Simulation summary

When FeO$_6$Rh$_2$ (P-31m) is calculated with r2SCAN+U, the Im ε$_{inter}$ at ħω = 0.5 eV is 31, the Im ε$_{inter}$ at ħω = 0.75 eV is 19, the Im ε$_{inter}$ at ħω = 1 eV is 10, the Im ε$_{inter}$ at ħω = 1.25 eV is 5.2, the Im ε$_{inter}$ at ħω = 1.5 eV is 3.7 and the Im ε$_{inter}$ at ħω = 2 eV is 6.7. We ran r2SCAN+rVV10 on C20H16O2 (P-1) and found that its average volume per atom is 8.9 Å³ per atom. We ran r2SCAN+rVV10 on AgBa$_2$Bi$_4$Zn$_3$ (P-4m2) and found that its maximum ρλ over the transport axes is 346 ×10⁻¹⁶ Ω m². We ran r2SCAN+rVV10 on LiTl2YbCl6 (P21/c) and found that its main component V$_{zz}$ of the EFG tensor at Li is 0.008 ×10²¹ V/m², its EFG asymmetry parameter η at the Li site is 0.46, its Li quadrupolar coupling constant C$_Q$ (absolute value) is 0.0078 MHz, its highest ν$_{NQR}$(Li) is 0.0041 MHz, its main component V$_{zz}$ of the EFG tensor at Tl is 4.01 ×10²¹ V/m² and its EFG asymmetry parameter η at the Tl site is 0.63. When O$_{24}$P$_6$Ta$_3$V (P1) is calculated with r2SCAN+U, the NN P–O separation is 1.49 Å, the NN Ta–O separation is 1.94 Å and the NN V–O separation is 1.99 Å. When Ga$_2$Pt$_8$Sn (C2/m) is calculated with DFT (r2SCAN), the density of states at the Fermi energy is 0.47 per eV per atom. We ran DFT (r2SCAN) on Ca$_2$GeNi$_2$ (C2/c) and found that its absorption cross section per unit volume of a small sphere in water from 400 to 700 nm is 23 μm²/μm³ and its absorption cross section per unit volume of a small sphere in water from 700 to 1350 nm is 4.8 μm²/μm³. We ran DFT (r2SCAN) on Li$_3$O$_6$Tc$_2$ (C2/m) and found that its average volume per atom is 9.6 Å³ per atom.